Task: estimate the RPBE//rev-vdW-DF2 result for the reaction cyclo[C(CH2CH3)CH2CH2CHCH]* → EtCpH* + H* on Ru(0001) (EtCpH: 1-ethylcyclopentadiene).
Answer: activation barrier from the adsorbed reactant 0.41 eV

Q: What does HSE06 on r²SCAN+rVV10 geometries give for polar orthorhombic (Pca21) Hf0.5Zr0.5O2 with Gd on 6.25% of the cation sites and compensating vacancies on 1.56% of the O sites ((001) film at -2% biaxial strain, one quasi-random Hf15Zr15Gd2O63 cell, lowest unconstrained path found for polarization reversal in 32 formula units) (remark: 4f levels left out)?
A: The calculated band gap (at the transition state) is 5.1 eV.

Task: estimate the rev-vdW-DF2 result for an ordered monolayer of the carboxylic acid C12H24O2 (R-COOH → RCOO* + ½ H2, R = undecyl) on clean Cu(111) (packing density 5.21 molecules/nm², 2 per supercell) (remark: this kind of calculation missed its lab check).
Answer: monolayer thickness (from the uncoated surface's top atom to the molecules', not counting H) 15.3 Å

Q: What does HSE06 on r²SCAN geometries give for an O atom (bonded to 1 In and 2 Ga; 3.42 Å from the defect) at an O vacancy (charge 0; the missing O was bonded to 1 In, 1 Ga and 2 Zn; nearest metals Ga at 1.5 Å, Zn at 1.8 Å, In at 2.3 Å, Zn at 2.6 Å and Ga at 3.4 Å) in amorphous InGaZnO4 (cooled at 270 K/ps) (remark: such values missed their lab check; a learned potential made the glass; the structure isn't a minimum in HSE06; includes a lasting rearrangement of the glass)?
A: The quadrupole coupling C_Q of ¹⁷O is 5.34 MHz.

Task: estimate the r2SCAN meta-GGA result for Pt on Ga's site in zinc-blende GaAs in F-43m (net spin 2 μB at charge +1 and 3 μB at charge 0) (remark: the spin is unsure; such values missed their lab check).
Answer: emission width at 0 K (electron capture at charge +1) 0.09 eV

Q: What does r2SCAN meta-GGA give for silicon incorporated on the oxygen sublattice in ordered Hf0.5Zr0.5O2 in Cmmm (Wyckoff 4g, CN = 1 (Hf) + 2 (Zr), ⟨d⟩ = 2.10 Å)?
A: The distance from the Si atom to its nearest neighbour, Hf (charge -2) is 2.51 Å, the displacement of the Si atom from the lattice site (charge -2) is 1.32 Å, the distance from the Si atom to its nearest neighbour, Hf (charge -3) is 2.52 Å and the displacement of the Si atom from the lattice site (charge -3) is 1.35 Å.

Task: estimate the PBEsol on HSE06 geometries result for an oxygen vacancy adjacent to a hydrogen interstitial defect in sinoite (disilicon dinitride oxide) (charge -2, spin 1/2, about C1 symmetry, nucleus: Si with 1 O at 1.65 Å and 3 N at 1.69 to 1.76 Å, 3.4 Å from the atom with the most spin) (remark: the isotropic part lacks core polarization).
Answer: isotropic ²⁹Si hyperfine coupling a -44.3 MHz and axial ²⁹Si hyperfine coupling b (A∥ = a + 2b) -1.24 MHz

Q: What does r²SCAN-D4//ωB97X-D3(BJ) give for the reaction CrOF4(g) + e⁻ → CrOF3⁺(g) + F⁻(g) + e⁻ (remark: not checked against measurements)?
A: The thermochemical threshold energy at 0 K is 9.88 eV.